compound  symmetry  system  functional  remark  atomic volume [Å³/atom]
In8N3As4Bi  P3m1  -  PET-OMAD-S (machine-learned potential)  -  23.9
Ti3MoCo2Si2Ge  Ima2  -  DFT (PBEsol)  -  13.5
FeGe2SeTe2  Immm  -  DFT (PBEsol)  not the ground state  22.4
Mg2PdAl  P4/mmm  -1.2% uniaxial strain along [100]  DFT (PBEsol)  -  16.7
Cs2Rb2Hg2PAs  Pm  -  r2SCAN meta-GGA  -  40.9
Pb3Sn2SeTe4  Imm2  -  DFT (PBEsol)  -  31.5
BaSrBi4O12  C2/m  -1.6% biaxial strain in the (001) plane  r2SCAN meta-GGA  -  16.6
C5N4  R3c  -  PBEsol+D3(BJ)  -  13.5
Fe3GaN  Cmcm  +0.5% biaxial strain in the (001) plane  PET-OMat-S (machine-learned potential)  -  10.8
CoPtPd2Si4  Pm  -  r2SCAN meta-GGA  -  14.0
cubic antiperovskite Sr3SnO  -  -  SOGGA11-X  -  27.4
Au6In5  C2/m  -4.5% uniaxial strain along [100]  r2SCAN meta-GGA  -  21.1
SrCaMg2Cu4  P4/mmm  -1% uniaxial strain along [100]  DFT (PBEsol)  -  19.2
LiGa6Al  P4/mmm  at 10 GPa  OFR2  -  14.5
ZrCo2Ge3  I4/mmm  -  r2SCAN meta-GGA  -  15.1
TaNbPd  P4/nmm  -  r2SCAN meta-GGA  -  16.9
Au7Si  Fm-3m  -  DFT (PBEsol)  -  17.1
MoAg  Pm-3m  -  DFT-LDA  -  15.7
CsMg3ZnSbAs2  Pmm2  -  HSE06 hybrid DFT  -  27.9
CaSbAsO6  P-31m  -  DFT (PBEsol)  -  12.6
AlZrSc5Sn  Amm2  -  r2SCAN meta-GGA  -  22.1
MoMg6  Fm-3m  -  MS-PBEl  -  22.4
Ga5N2As2Sb  Cm  -  DFT (PBEsol)  -  18.3
NiAg5In4  C2/m  -  HSE06 hybrid DFT  -  20.9